We ran SOGGA on HfZrN (No. 31) and found that its average DOS within approximately ±0.2 eV of the Fermi level is 0.458 states/eV per atom.

We ran DFT (r2SCAN) on NbRhAu (I4mm) and found that its average DOS within approximately ±0.2 eV of the Fermi level is 0.583 states/eV per atom, its mean carrier speed at the Fermi energy is 3.804 10⁵ m/s, its unscreened plasma energy averaged over polarisation directions is 4.162 eV, its basal-plane Drude plasma energy ħω_p is 4.301 eV, its Drude plasma frequency for light polarized along c is 3.870 eV and its direction-averaged ρλ is 13.30 10⁻¹⁶ Ω m².

When PdTe (No. 63) is calculated with r²SCAN+SOC, the average DOS within approximately ±0.2 eV of the Fermi level is 0.416 states/eV per atom and the mean carrier speed at the Fermi energy is 5.495 10⁵ m/s.

When AgInSb (Ima2) is calculated with AM05, the average DOS within approximately ±0.2 eV of the Fermi level is 0.419 states/eV per atom.